reduced-density amorphous InGaZnO$_4$ (ρ = 5.53 g cm⁻³), In atom (with a share of the trapped electrons; neighbours O at 2.20, 2.24, 2.26 and 2.34 Å; nearest metal Zn at 2.70 Å; 3.88 Å from the defect) at interstitial H (charge -1; as a hydroxyl; nearest metals In at 2.5 Å, In at 2.7 Å, Ga at 2.9 Å, In at 3.0 Å and Ga at 3.0 Å); HSE06 ΔSCF on r²SCAN geometries (remark: not checked against measurements; a learned potential made the glass; it may ionize in a larger cell; metals trap two of the electrons, and in HSE06 such forms are almost never as stable as charge +1; without the cell's charged background, about 0.2 eV higher per unit of positive charge); ΔBE(In 3d) relative to the In mean in the defect-free film: -0.70 eV
MoSi$_2$ (I4/mmm), point defect Sn$_{i}$; DFT (r2SCAN) (remark: not checked against measurements; may not be converged with the cell's size; a lower, disordered structure isn't counted; it pushes an atom of Si off its site); solution energy of Sn relative to bulk Sn: 7.44 eV
elementary step SiH$_2$F* → SiH$_2$* + F* at the Co/Si-terminated (100) surface of CoSi; harmonic transition-state theory on RPBE//rev-vdW-DF2; 200 °C forward rate constant, log10(k/s⁻¹): 6.8; 300 °C forward rate constant, log10(k/s⁻¹): 7.8; 400 °C forward rate constant, log10(k/s⁻¹): 8.5; log10 k$_b$ (s⁻¹ per site, unit coverages) at 300 °C: 10.4
Be + Se system (two neutral atoms in free space), lowest-lying state found, central collision (b = 0), energy in the centre-of-mass frame; scalar-relativistic CCSD(T) (remark: not checked against measurements); turning-point distance for a collision energy of 1000 eV: 0.3188 Å; turning-point distance for a collision energy of 3000 eV: 0.1902 Å
a-InGaZnO (In:Ga:Zn = 1:2:1), Ga atom (bonded to 4 O at 1.80 to 1.87 Å), pristine structure from quench run 1; HSE06 on r²SCAN geometries (remark: such values missed their lab check; a learned potential made the glass); C_Q (e²qQ/h) of ⁷¹Ga: 30.5 MHz
fluorinated α-Al2O3(0001), with 15.3 F per nm², reaction Al* + 3 F* + CH3OH(g) → Al vacancy + AlF2(OCH3)(g) + HF(g) at a top Al atom (originally bonded to 3 O and 3 F), 1.37 nm² cell; ωB97M-V//r²SCAN+rVV10 (remark: r2SCAN+rVV10 missed its lab check on which materials etch); net reaction energy per atom removed: 5.13 eV
the reaction Ti(NH2)Br* + H* → Ti(NH2)* + HBr* on N/Ti-terminated TiN(100); optB88-vdW//rev-vdW-DF2 (remark: the same calculation in rev-vdW-DF2 missed its lab check; freeing the products takes more than this barrier; a lower minimum lies just before the saddle; a reactant or product has no intact minimum); E$_{act}$ vs. separately adsorbed reactants: 2.88 eV
polar orthorhombic (Pca21) HfO$_2$ with La on 3.12% of the cation sites and Nb on 3.12% of the cation sites, zero stress, single Hf$_{30}$LaNbO$_{64}$ SQS, single domain, axis 1 ∥ long axis, axis 3 ∥ P (fluorite reference); hybrid DFT (HSE06) (remark: not checked against measurements); C$_{44}$: 96 GPa; C$_{55}$: 85 GPa; C$_{66}$: 128 GPa
polar orthorhombic (Pca21) HfO$_2$ with Sc on 12.5% of the cation sites and compensating vacancies on 3.12% of the O sites, (111) film, ε$_{xx}$ = ε$_{yy}$ = 0%, single SQS cell (Hf$_{28}$Sc$_4$O$_{62}$); r²SCAN+rVV10; ρ: 9.658 g/cm^3; effective polar phonon frequency: 303 cm⁻¹
amorphous Al$_2$O$_3$ sandwiched between W(110) electrodes with 6.2 additional O atoms/nm², O atom (bonded to 2 Al at 1.84 to 1.85 Å and 1 W at 2.17 Å; 3.1 Å from the defect's centre; 2.2 Å into the amorphous Al2O3 from the electrode's outer plane) at Al on W's site (in the electrode's outer plane) in a stack; r²SCAN ΔSCF (remark: atoms' shifts narrowly missed their lab check; one small model of the interface; the stack has a lower, rebuilt form; includes a wider rearrangement of the stack; the shift's zero is unsure by a few tenths of an eV); E$_B$(O 1s) − ⟨E$_B$⟩(O 1s in defect-free amorphous Al$_2$O$_3$, 3–5.5 Å from the metal): -1.53 eV
α-As2Te3 (C2/m), interstitial B; r²SCAN+rVV10 (remark: this charge state isn't settled); r$_{min}$(B–As), charge state q = +3: 2.05 Å; r$_{min}$(B–As), charge state q = +2: 2.07 Å; r$_{min}$(B–As), charge state q = +1: 2.05 Å; r$_{min}$(B–As), charge state q = -2: 2.09 Å
W (110), bare, reaction Ru(dmbd)(CO)3 → Ru(dmbd)(CO)2* + CO* (Ru(dmbd)(CO)3 = tricarbonyl(2,3-dimethylbutadiene)ruthenium), in-plane cell area 1.13 nm²; r²SCAN+rVV10 (remark: not checked against measurements); E(adsorbed products) − E(separated reactants): -5.56 eV